Simulation summary

orthorhombic perovskite CaVO₃
functional: r2SCAN+U
G: 96 GPa
Young's modulus E: 246 GPa

SrMn₂Ge (Cmcm)
functional: r²SCAN
V/N: 22.0 Å³/atom

Sr₂LaScO₅ (P2₁/c)
functional: r²SCAN
V/N: 16.3 Å³/atom

Cs7KTl4Mn4Br12Cl12 (C2)
functional: HSE
calculated band-gap energy: 0.91 eV

TiMoMnRu3Ga2 (Cmme)
functional: r²SCAN
density ρ: 9.52 g/cm^3
energy above the lowest-energy combination of other phases: 59 meV atom⁻¹
atomisation energy per atom: 5.18 eV per atom
density of states at the Fermi level: 0.45 per eV per atom

Mg₃W₇N₁₂ (P3̄1m)
functional: GGA-PBEsol
G: 207 GPa
Young's modulus E: 497 GPa

MnO (I4̄m2)
functional: HSE
calculated smallest valence-to-conduction band separation at the same k-point: 1.93 eV
density ρ: 4.50 g/cm^3
expt.: MnO (Fm-3m): density = 5.37 g/cm³ (296 K)

CuHfF₂ (P4̄)
functional: r²SCAN
density ρ: 9.03 g/cm^3
energy above the lowest-energy combination of other phases: 128 meV atom⁻¹
atomisation energy per atom: 5.49 eV per atom
density of states at the Fermi level: 0.23 per eV per atom

CoPtGa₂Te₆ (P2₁/m)
functional: r2SCAN+rVV10
V/N: 26.7 Å³/atom

InV₅O₁₂ (C2/c)
functional: r2SCAN+U
enthalpy of formation: -2.37 eV per atom

Ti₅Mn₂Pd₃ (R3̄m), double counting: fixed, bands: r2scan, kelvin: 600
functional: r2SCAN+DMFT at 600 K with a fixed double counting
share of the density of states projected onto magnetic ions at the poorer gap edge in dynamical mean-field theory (0 if there is no gap or a wide band sets it): 0.00 %

CaSc₂O₄ (Fd3̄m)
functional: the RPA on formation and cohesion (on r2SCAN's orbitals)
compound formation energy from RPA total energies: -3.68 eV per atom
cohesive energy in the random-phase approximation: 6.43 eV per atom

AgAt (F4̄3m)
functional: r2SCAN+rVV10
enthalpy of formation: -0.09 eV per atom

Sr3Nb4O12 (Im-3)
functional: r2SCAN+DMFT at 600 K, paramagnetic
DMFT mass enhancement: 1.14
electronic specific heat coefficient γ per formula unit from dynamical mean-field theory: 11.4 mJ/(mol K²)
DMFT instantaneous local magnetic moment: 1.4 Bohr magnetons
DMFT local moment m_loc on long timescales: 0.11 Bohr magnetons
band gap of the paramagnetic state from DMFT: 0.0 eV

Zn₃RuO₅ (Pmma)
functional: r²SCAN
density ρ: 6.20 g/cm^3
energy above the lowest-energy combination of other phases: 54 meV atom⁻¹
atomisation energy per atom: 4.20 eV per atom

FeCoP (F4̄3m)
functional: r²SCAN
G: 84 GPa
Young's modulus E: 217 GPa